First-principles data

When a (1 1 0) slab of beryllium thallium chloride (BeTlCl3) (space group C2/m) (13.5 Å film) is calculated with LDA (remark: doubtful: it includes the strain energy of another functional's geometry), the surface energy per unit area is 0.20 J m⁻².
We ran r²SCAN+D3(BJ) on a free-standing 2D crystal of Pt3Se7TaTe (space group Pm) (1 layer) and found that its cleaving energy is 0.42 J m⁻².
When barium lanthanum zinc sulfide (BaLa2ZnS5) (space group I4/mcm) is calculated with r²SCAN0, the theoretical widest DOS gap near the Fermi level EF is 3.262 eV and the theoretical energy gap between occupied and unoccupied states is 3.262 eV.
We ran HSE06 on titanium aluminum tantalum carbide (TiAlTa2C4) (space group P2/m) and found that its density of electronic states g(E) within roughly 0.4 eV on either side of the Fermi level is 0.166 states/eV per atom.
When Ba3La3AsP2Se3 (space group Cm) is calculated with HSE06, the density is 5.169 g/cc, the average nearest-neighbor distance ⟨dNN⟩ is 3.091 angstrom, the lattice constant a is 7.718 angstrom, the lattice parameter b is 13.37 angstrom, the unit cell dimension c is 7.917 angstrom and the conventional unit cell angle β is 109.0 deg.
When a (0 1 0) slab of cesium gallium chloride (CsGaCl3) (space group P-1) (13.3 Å film) is calculated with r²SCAN-L, the VBM depth below vacuum is 5.93 eV.
When cesium potassium indium bromide (Cs2KInBr4) (space group I4/mmm) is calculated with r²SCAN-L, the cell volume per atom is 42.4 A^3/atom.
We ran r2SCAN on a neutral V(In) center (site 3 of 4) in scandium indium gallium nitride (ScIn4GaN6) (space group Cm) (36-atom cell) and found that its total magnetic moment per cell is 3 μ_B and its largest local spin magnetic moment μ_spin is 0.704 μ_B.
When a neutral Sb(Al) center in AlGa3PSb3 (space group Pmm2) (32-atom cell) is calculated with PBEsol, the average outward breathing displacement of the defect's nearest neighbours is 0.208 angstrom and the maximum atomic displacement in the host lattice is 0.445 angstrom.
When cesium nickel hydride (Cs2NiH4) (space group I4/mmm) is calculated with HSE06, the cell volume per atom is 23.5 A^3/atom.
We ran r2SCAN on a (1 1 0) slab of manganese ruthenium iridium germanide (MnRuIrGe) (space group F-43m) (4.2 Å film) (remark: doubtful) and found that its average nearest-neighbor distance ⟨dNN⟩ is 2.583 angstrom, its film thickness measured between the outermost atomic centers is 2.650 angstrom and its shortest interatomic distance is 2.566 angstrom.
When hafnium tantalum carbide (Hf4Ta3C7) (space group C2/m) is calculated with r2SCAN, the density of electronic states g(E) within roughly 0.4 eV on either side of the Fermi level is 0.230 states/eV per atom.
We ran PBEsol on a (11-20) slab of vanadium tungsten oxide (V6WO12) (space group R-3) (8.9 Å film) and found that its surface energy per unit area is 0.97 J m⁻².
We ran r2SCAN on a Zn(Ni) center in palladium nickel sulfide (PdNi2S4) (space group I41/amd) (1 in 8) and found that its ΔE_sub is 0.48 eV.
When an As(C) center in CMgN2 (space group R-3m) (1 in 8) is calculated with PBEsol, the theoretical energy gap between occupied and unoccupied states is 0.135 eV.
When the (100) surface of BaInAs (space group Pnma) (7.8 Å film) is calculated with r²SCAN+SOC (remark: doubtful), the density of electronic states g(E) within roughly 0.2 eV on either side of the Fermi level is 0.373 states/eV per atom.
We ran PBEsol on the (11-20) surface of Li2BaCaP2 (space group P-3m1) (4.4 Å film) and found that its surface energy per unit area is 0.72 J m⁻².
We ran PBEsol on an Al(Ga) center in As2GaIn2Sb (space group P-3m1) (1 in 4) and found that its ΔE_sub is -0.35 eV.
When a neutral V(Pd) center in palladium nickel telluride (Pd2NiTe6) (space group P-31m) (27-atom cell) is calculated with LDA, the density of electronic states g(E) within roughly 0.4 eV on either side of the Fermi level is 0.528 states/eV per atom.
When a neutral Al(Ir) center (site 3 of 3) in La-Ir-Al-Sn compound La2Ir4AlSn3 (space group P-4m2) (30-atom cell) is calculated with HSE06, the density of electronic states g(E) within roughly 0.4 eV on either side of the Fermi level is 0.407 states/eV per atom.
When F4O2Rb2Te (space group C2/m) is calculated with HSE06, the formation energy is -2.10 eV atom⁻¹.
We ran MACE-MPA-0 (machine-learned potential) on the Au-In-Sn compound Au4In5Sn3 (space group I-42m) and found that its Voigt–Reuss–Hill shear modulus is 16.88 GPa, its VRH Young's modulus is 46.23 GPa, its C11 is 85.59 GPa, its C12 is 45.55 GPa, its C13 is 45.49 GPa and its C33 is 85.50 GPa.
When a (1 0 1) slab of Hf-Pd-In compound HfPd5In4 (space group P4/mmm) (9.7 Å film) is calculated with PBEsol, the density of electronic states g(E) within roughly 0.2 eV on either side of the Fermi level is 0.524 states/eV per atom.
We ran r2SCAN on a Zr(Hf) center in a sheet of hafnium sulfide (HfS2) (1 in 16) and found that its lattice constant a is 3.652 angstrom, its separation of the outermost nuclei along the surface normal is 2.870 angstrom, its doped-site bond distance d_avg, averaged over the 6 nearest neighbours is 2.568 angstrom and its relative change in area per atom is 0.150 %.